{"formula": "β-Si3N4(0001) with respective NH2 and NH surface densities of 6.0 and 6.0 nm⁻²", "case": "reaction Ga-N-H* + TaCl5 → Ga-N-TaCl4* + HCl (next cycle's ligand exchange; following N-H* + GaMe3 → N-GaMe2* + CH4 and then N-GaMe2* + NH3 → N-GaMe(NH2)* + CH4 and then N-GaMe(NH2)* + NH3 → N-Ga(NH2)2* + CH4; the grafted Ga is bonded to one N and one NH2 of the surface), 1.50 nm² cell", "xc": "HSE06-D3(BJ)//r2SCAN+rVV10", "remark": "not checked against measurements", "pre-reaction adsorption energy (negative = energetically favorable) [eV]": -2.26, "reaction energy with reactants and products at infinite separation [eV]": -1.38, "E_rxn at the preferred site among those considered (non-interacting reactants to non-interacting products) [eV]": -1.61, "reaction energy from isolated reactants to adsorbed products (before desorption) [eV]": -1.84, "gaseous product desorption energy [eV]": 0.47}
{"formula": "OH-terminated α-cristobalite SiO2(101), 4.9 single SiOH/nm²", "case": "reaction O-SiHMe(OEt)* + O3 → O-SiMe(OEt)(OOOH)* (oxidant's insertion; following O-H* + SiHMe(OEt)2 → O-SiHMe(OEt)* + EtOH; the grafted Si is bonded to one O of the surface), 1.63 nm² cell", "xc": "rev-vdW-DF2//r2SCAN+rVV10", "remark": "not checked against measurements", "ΔE_ads before reaction (negative if bound) [eV]": -0.24, "overall reaction energy, from the separated reactants to the product [eV]": -3.47, "energy of the product at the best site found, relative to the separated reactants [eV]": -3.60}